First-principles data

* gaseous CrBr4⁺, doublet, cation of: chromium tetrabromide: ωB97X-D3(BJ) (remark: a ground state's spin is unsure) center-to-ligand Cr-Br separation 2.167 Å, minimum Br-Cr-Br angle 109 °, largest bromine–chromium–bromine bond angle 110 °